| crystal | symmetry | case | functional | remark | result |
|---|---|---|---|---|---|
| amorphous In-Ga oxide (In:Ga = 1:2) | - | O atom (bonded to 1 In and 2 Ga; 2.33 Å from the defect) at an O vacancy holding two H (charge +2; as one H on metal and a hydroxyl; the missing O was bonded to 2 In and 1 Ga; nearest metals Ga at 1.9 Å, In at 2.7 Å, Ga at 3.0 Å, Ga at 3.2 Å and In at 3.4 Å) | r2SCAN | such values missed their lab check; a learned potential made the glass | C_Q (e²qQ/h) of ¹⁷O 4.54 MHz; EFG tensor asymmetry 0.17 |
| Ta4N5 | #87 | Zr interstitial migration | optB86b-vdW on r²SCAN geometries | not checked against measurements | migration energy for three-dimensional diffusion 5.54 eV; solution energy at the highest saddle point, relative to bulk Zr 4.62 eV |